crystal, system, method, remark, base-10 logarithm of the defect diffusivity in cm²/s at 100 °C in the +1 charge state, base-10 logarithm of the defect diffusivity in cm²/s at 200 °C in the +1 charge state, base-10 logarithm of the defect diffusivity in cm²/s at 300 °C in the +1 charge state, base-10 logarithm of the defect diffusivity in cm²/s at 400 °C in the +1 charge state
interstitial H in amorphous InGaZnO4 (cooling rate of 270 × 10¹² K/s), S8 (168-atom structural model), HSE06 + transition-state theory with r2SCAN prefactors, "a learned potential made the glass; the activation energy is too high, to judge by measurements", -16.3, -13.2, -11.2, -9.8